{"formula": "BaTiO3 perovskite", "case": "epitaxial (111) film fully strained on SrRuO3, R3m phase", "xc": "HSE06 on r²SCAN+rVV10 geometries", "remark": "not checked against measurements", "calculated bandgap [eV]": 3.65}
{"formula": "S-substituted InP (F-43m, 1.56% S occupancy on the P site, 3.1×10²⁰ cm⁻³)", "case": "periodic dopant array, charge state q = 0, cell fixed to the undoped r2SCAN+rVV10 lattice, no SOC", "xc": "TASK on r²SCAN geometries", "remark": "not checked against measurements", "scattering potential of the dopant for conduction electrons (product of cell volume and r.m.s. matrix element, wave vector change 0.93 Å⁻¹, 0.88 eV from the band edge) [eV Å³]": 140}
{"formula": "a-InGaZnO (In:Ga:Zn = 2:1:1)", "case": "O atom (bonded to 1 In and 2 Ga; 2.59 Å from the defect) at interstitial H (charge +1; as a hydroxyl; nearest metals In at 2.7 Å, In at 2.7 Å, In at 2.8 Å, In at 3.2 Å and Ga at 3.4 Å)", "xc": "r²SCAN", "remark": "such values missed their lab check; a learned potential made the glass", "¹⁷O NMR quadrupolar coupling parameter C_Q [MHz]": 5.13, "quadrupole asymmetry parameter η": 0.19}
{"formula": "amorphous form of InGaZnO4", "case": "Zn atom (bonded to 4 O; 3.85 Å from the defect) at an O vacancy (charge +2; the missing O was bonded to 1 In, 1 Ga and 1 Zn; nearest metals Ga at 2.1 Å, Zn at 2.1 Å, In at 2.5 Å, Ga at 3.0 Å and Zn at 3.4 Å)", "xc": "r²SCAN", "remark": "such values missed their lab check; a learned potential made the glass", "⁶⁷Zn quadrupole coupling C_Q (eQV_zz/h) [MHz]": 19.4, "quadrupole asymmetry parameter η": 0.77}
{"formula": "silanol-terminated SiO2 (α-cristobalite, (101) face) with 4.9 single ≡Si–OH sites per nm²", "case": "C atom (in C12H31MoN4; bonded to 3 H and C; C-C 1.53 Å; one of 3 alike) of the adsorbed product of the step O-H* + Mo(NtBu)2(NMe2)2 → O-Mo(NtBu)(NHtBu)(NMe2)2*, adsorbed at a surface density of 0.61 × 10¹⁴ per cm²", "xc": "PBEsol ΔSCF on r²SCAN+rVV10 geometries", "remark": "not checked against measurements; the product may have lower forms", "core-level C 1s binding-energy shift (relative to C bonded to 3 H and C in gaseous Mo(NtBu)2(NMe2)2) [eV]": 0.05}
{"formula": "p(2×2) asymmetric-dimer reconstruction of clean Si(100)", "case": "F atom (bonded to Si of the surface; one of 3 alike) of reacted SF6 (split into F3S (on Si) and 3 × F (on Si)), adsorbed at a surface density of 0.85 × 10¹⁴ per cm²", "xc": "r²SCAN+rVV10", "remark": "other products may be lower", "bond length between adsorbate F and surface Si [angstrom]": 1.60, "perpendicular height above the outermost heavy atom of the adsorbate-free substrate [angstrom]": 1.2}
{"formula": "β-Si3N4(0001) (NH2: 6.0 nm⁻², NH: 6.0 nm⁻²)", "case": "band of the scissor of NH2 bonded to Si (one mode per cell) at the reacting site after the step N-HfCl3* + NH3 → N-HfCl2(NH2)* + HCl (earlier: HfCl4 binds at N-H and loses Cl as HCl), A_cell = 1.5 nm²", "xc": "rev-vdW-DF2", "remark": "not checked against measurements; the product may have lower forms", "IR band intensity per simulation cell (electric field along the surface normal) [km/mol]": 20}
{"formula": "third transition state in the aqueous cleavage of the Si-O bond of Si(OH)2F-OSi(OH)3 (a cluster model of SiO2) by water (helped by H2SO4)", "case": "3 further explicit waters, etchant at 1 mol/L, its parts already together, associative path; at this point: H transfer", "xc": "ωB97M-V/SMD//B3LYP-D4", "WBI of the Si–O bond to the leaving group": 0.43, "intrinsic atomic orbital (IAO) charge on the Si center [e]": 1.94, "intrinsic atomic orbital (IAO) charge of the departing oxygen [e]": -0.92}
{"formula": "polar orthorhombic (Pca21) ZrO2 with Ta on 3.12% of the cation sites and N on 1.56% of the anion sites", "case": "σ = 0, Zr31TaO63N SQS (one configuration), lowest path found for P reversal of 32 f.u., no constraint on the path", "xc": "r²SCAN", "remark": "not checked against measurements; its saddle is one of uniform reversal", "polarization reversal barrier [meV per formula unit]": 40.2}
{"formula": "clean TiN(100) surface", "case": "H2 adsorbed on a full inhibitor layer of hexamethyldisilazane (bound by SiMe3(NHSiMe3) → Si2C6H18N* + ½ H2; 1.7 per nm²), slab cell with a surface area of 1.78 nm²", "xc": "r²SCAN+rVV10", "remark": "this method missed its lab check on layers' densities and losses", "adsorption energy of the intact molecule, negative when bound [eV]": -0.04}
{"formula": "polar orthorhombic Hf0.5Zr0.5O2 (space group 29) with a cation-site Si fraction of 6.25%", "case": "(001) film under -2% biaxial strain, one quasirandom Hf15Zr15Si2O64 supercell, lowest of the unconstrained polarization-reversal paths found, 32 f.u. reversed", "xc": "r²SCAN+rVV10", "remark": "not checked against measurements; the path passes a structure below both polar states", "polarization reversal barrier [meV per formula unit]": 1.6}
{"formula": "In,Ta co-doped antipolar orthorhombic Pbca HfO2 with 3.12% In and 3.12% Ta on the cation sites", "case": "0 GPa, Hf30InTaO64 quasirandom supercell, single configuration", "xc": "r²SCAN+rVV10", "remark": "not checked against measurements", "shortest edge length of the pseudo-cubic unit cell [angstrom]": 4.990, "pseudocubic lattice parameter b_pc, with a_pc ≤ b_pc ≤ c_pc [angstrom]": 5.048, "longest pseudocubic axis [angstrom]": 5.218}
{"formula": "gaseous GeH3(NH2)", "case": "name: aminogermane", "xc": "binary-encounter-Bethe (BEB) theory on Hartree-Fock orbitals with an ωB97M-V threshold", "remark": "not checked against measurements", "total electron-impact ionization cross section at 10 eV [Å²]": 0.0259, "total electron-impact ionization cross section at 12 eV [Å²]": 0.291, "total electron-impact ionization cross section at 15 eV [Å²]": 1.11, "total electron-impact ionization cross section at 20 eV [Å²]": 2.78, "total electron-impact ionization cross section at 30 eV [Å²]": 5.16, "total electron-impact ionization cross section at 50 eV [Å²]": 6.88}
{"formula": "polar orthorhombic (Pca21) Hf0.5Zr0.5O2 with Mg on 3.12% of the cation sites and compensating vacancies on 1.56% of the O sites", "case": "ε_biax = -1%, (001) film, one Zr16Hf15MgO63 SQS, monodomain, axes: 1 long, 3 along P (P = 0 in fluorite)", "xc": "r²SCAN+rVV10", "remark": "not checked against measurements", "clamped-film piezoelectric coefficient d33,f along the film normal [pm/V]": -2.47}
{"formula": "monoclinic zirconia", "case": "Te incorporated on the O sublattice, O sublattice position coordinated by 3 Zr atoms, mean separation 2.09 Å, total spin magnetization 0 μB (charge state 0), 1 μB (charge state -1)", "xc": "HISS", "remark": "from an extrapolated curve; such values missed their lab check", "relaxation energy in charge state -1, from the equilibrium geometry of charge state 0 [eV]": 0.78, "dimensionless Huang–Rhys coupling constant S for the defect relaxing in charge state -1 from its charge 0 geometry": 17}
{"formula": "bare Ru(0001)", "case": "reaction HfCp(NMe2)3 → C11H22HfN3* + H* (by C-H scission; HfCp(NMe2)3 = (cyclopentadienyl)tris(dimethylamido)hafnium) at a full inhibitor layer of 3-hexyne (bound by hexyne → C6H9* + ½ H2; 3.2 per nm²), 1.57 nm² cell", "xc": "rev-vdW-DF2//r²SCAN+rVV10", "remark": "not checked against measurements; a product has no bond to the surface, and might desorb", "reaction energy with the products still adsorbed, referenced to the separated reactants [eV]": 0.50}
{"formula": "gas-phase reaction CdH → Cd + H", "xc": "PBE0-D3(BJ)", "r(Cd-H), leaving ligand, reactant geometry [angstrom]": 1.769, "Σ(Wiberg-Mayer bond orders) to the leaving ligand": 0.59, "compliance-based force constant of the bond that breaks [N/m]": 120, "QTAIM charge of the leaving ligand in the reactant [e]": -0.29, "vertical electronic dissociation energy (unrelaxed fragments) [kJ/mol]": 83}
{"formula": "2H-MoS2 (P63/mmc) with Ta on 4.17% of the Mo sites (7.7×10²⁰ cm⁻³)", "case": "bulk layered crystal, periodic array of neutral dopants, at the undoped r2SCAN+rVV10 lattice, no spin-orbit coupling", "xc": "r²SCAN on r²SCAN+rVV10 geometries", "remark": "not checked against measurements", "E_VBM − E_F [eV]": 0.352, "CBM position above E_F [eV]": 1.343}
{"formula": "an isolated pair of neutral Nb and Sb atoms", "case": "lowest electronic state found, spin-unrestricted", "xc": "scalar-relativistic CCSD(T)", "remark": "unlike r2SCAN's", "net number of unpaired electrons at 0.4 Å": 0.00, "net number of unpaired electrons at 0.45 Å": 0.00, "net number of unpaired electrons at 1.8 Å": 2}
{"formula": "TiSi2-type titanium digermanide", "case": "r2SCAN-optimized geometry with lattice parameters a < b < c", "xc": "LAK", "ballistic-limit conductance per cross-sectional area, current crossing the (001) plane [×10¹⁵ S/m²]": 0.474, "ballistic-limit conductance per cross-sectional area, current crossing the (100) plane [×10¹⁵ S/m²]": 0.580, "ballistic-limit conductance per cross-sectional area, current crossing the (010) plane [×10¹⁵ S/m²]": 0.503, "ballistic-limit conductance per cross-sectional area, current crossing the (110) plane [×10¹⁵ S/m²]": 0.560, "ballistic-limit conductance per cross-sectional area, current crossing the (101) plane [×10¹⁵ S/m²]": 0.550, "ballistic-limit conductance per cross-sectional area, current crossing the (011) plane [×10¹⁵ S/m²]": 0.531}
{"formula": "gas-phase reaction CH3C(O)OH + cyclo[NHSiH2NHSiH2] → CH3C(O)OSiH2NHSiH2NH2", "case": "second reactant: a molecular model of a silazane ring of two Si; surface modeled: silicon nitride", "xc": "transition-state theory with Eckart tunneling on ωB97M-V//ωB97X-D3(BJ)", "remark": "not checked against measurements; a structure keeps a stray imaginary mode; overstated, as the saddle lies below the reactants", "log10 of the ratio of reaction rate to collision rate at 100 °C in the high-pressure limit": -2.6, "log10 of the ratio of reaction rate to collision rate at 200 °C in the high-pressure limit": -3.3, "log10 of the ratio of reaction rate to collision rate at 300 °C in the high-pressure limit": -3.7, "log10 of the ratio of reaction rate to collision rate at 400 °C in the high-pressure limit": -4.0}
{"formula": "bare W(110) slab", "case": "reaction Ru(EtCp)2 → C14H17Ru* + H* (by C-H scission; Ru(EtCp)2 = bis(ethylcyclopentadienyl)ruthenium) at a full inhibitor layer of acetylacetone (enol) (bound by Hacac → C5H7O2* + ½ H2; 2.7 per nm²), less one molecule per cell,, surface cell area 1.48 nm², p = 10 Pa", "xc": "transition-state theory on rev-vdW-DF2//r²SCAN+rVV10", "remark": "not checked against measurements; a spectator ligand has slipped on or left its metal; with estimated vibrations", "Arrhenius activation energy of the reaction from the adsorbed state at 250 °C [eV]": 0.52, "common logarithm of the forward reaction rate coefficient (per second, from the adsorbed state) at 250 °C": 8.1, "log10 of the reverse rate constant in s⁻¹ at 250 °C": 4.9, "log10 of the reaction probability per impingement at T = 250 °C": 0.0}
{"formula": "cubic indium phosphide (InP)", "sg": "F-43m, No. 216", "case": "Sb_In at the (111) CTB, rotation-type twin, total supercell charge 0", "xc": "r²SCAN (VASP)", "relaxation volume at a bulk-like site far from the fault plane [Å^3]": 11.4}
{"formula": "polar orthorhombic (Pca21) HfO2 with Lu on 12.5% of the cation sites and Nb on 12.5% of the cation sites", "case": "zero stress, single Hf24Lu4Nb4O64 SQS cell, homogeneous polarization switching with polar and spacer layers interchanged", "xc": "LDA", "remark": "the same calculation in r2SCAN+rVV10 missed its lab check; another path to the same state is lower; real films switch at far lower fields", "forward intrinsic coercive field (maximum-slope estimate from the switching path) [MV/cm]": 14.1, "intrinsic E_c from the steepest slope of the path (backward) [MV/cm]": 17.9}
{"formula": "amorphous HfO2 with 6.7 OH/nm²", "case": "tetrakis(tert-butoxo)hafnium adsorbed on a full inhibitor layer of (dimethylamino)trimethylsilane (bound by SiMe3(NMe2) + H* → SiC3H9* + C2H7N; 2.5 per nm²), slab cell with a surface area of 1.19 nm²", "xc": "transition-state theory on HSE06-D3(BJ)//r²SCAN+rVV10", "remark": "not checked against measurements; crowded by its periodic images; one patch of a glass that a learned potential made; with estimated vibrations", "Arrhenius parameter E_a of molecular desorption at 250 °C [eV]": 0.98, "log10 k_des (k_des in s⁻¹) for desorption of the intact molecule at 150 °C": 9.2, "log10 k_des (k_des in s⁻¹) for desorption of the intact molecule at 250 °C": 11.4, "log10 k_des (k_des in s⁻¹) for desorption of the intact molecule at 350 °C": 12.9}
{"formula": "SF6 adsorbed on the clean RuAl(110) surface", "case": "coverage 1.00 per nm², reacted: split into SF3 (on Ru), 2 × F (on Al and Ru) and F (on Al), 3 S-F bonds opened", "xc": "rev-vdW-DF2", "remark": "the same calculation in r2SCAN+rVV10 missed its lab check; other products may be lower", "reactive chemisorption energy, gas-phase reference (negative = exothermic) [eV]": -5.80}
{"formula": "Ru5Si3", "sg": "Pbam", "case": "r2SCAN structure, axes c < a < b", "xc": "HSE06 + Boltzmann transport with a constant mean free path", "remark": "not checked against measurements", "Δρ_⊥/ρ_0 (orbital, averaged over three axes, Bλ = 100 T·nm) [%]": 1.5, "Δρ_⊥/ρ_0 (orbital, averaged over three axes, Bλ = 1000 T·nm) [%]": 36, "longitudinal orbital magnetoresistance Δρ/ρ at Bℓ = 100 T nm, averaged over three axes [%]": 0.54, "longitudinal orbital magnetoresistance Δρ/ρ at Bℓ = 1000 T nm, averaged over three axes [%]": 15}
{"formula": "B1 magnesium oxide", "case": "B incorporated on the O sublattice, charge state +3, off-site B (interstitial–vacancy-like), free-carrier scattering neglected, defect concentration 1×10²⁰ cm⁻³", "xc": "r²SCAN + T-matrix and Boltzmann transport", "remark": "this method missed its lab check on dopants that give free carriers; the defect's scattering is probably a little low", "lattice thermal conductivity suppression (1 − κ_L/κ_L,0) at 300 K [%]": 36, "additional thermal resistivity at 300 K [m K/kW]": 10}
{"formula": "first intermediate in the aqueous cleavage of the Sn-O bond of Sn(OH)3-OSi(OH)3 (a cluster model of a silicate of Sn) by H2O2 (keeping its O-O bond)", "case": "3 further explicit waters, etchant at 1 mol/L, a path on which the metal first binds the new group; at this point: with the bond whole and a new group other than water on the metal", "xc": "ωB97M-V/SMD//B3LYP-D4", "WBI of the Sn–O bond to the leaving group": 0.54, "intrinsic atomic orbital (IAO) charge on the Sn center [e]": 1.95, "intrinsic atomic orbital (IAO) charge of the departing oxygen [e]": -1.05}
{"formula": "zinc-blende GeSi", "case": "Re incorporated on the Si sublattice, ordered cell, defect charge -1", "xc": "PBEsol (partly with r²SCAN force constants) + T-matrix", "remark": "not checked against measurements; the real, disordered material conducts heat much less well", "frequency of resonant phonon scattering [THz]": 1.8}
{"formula": "ZnO (wurtzite), Ca content 50% of cation sites", "case": "zero stress, single Zn24Ca24O48 SQS, homogeneous polarization switching via the nonpolar h-BN-like phase", "xc": "r²SCAN+rVV10", "remark": "not checked against measurements", "polarization reversal barrier [meV per formula unit]": 20.2, "end-point energy difference of the switching path (final minus initial) at fixed dopant arrangement [meV per formula unit]": 1.7, "P_s along c (ΔP/2) [μC/cm2]": 34.7}
{"formula": "single copper adatom on a pseudomorphic cobalt monolayer on copper (111)", "xc": "r²SCAN+rVV10", "remark": "this method missed its lab check on metal adatoms; the added element's arrangement is assumed", "energy change on adsorbing an isolated atom on the surface (negative if bound) [eV]": -3.623}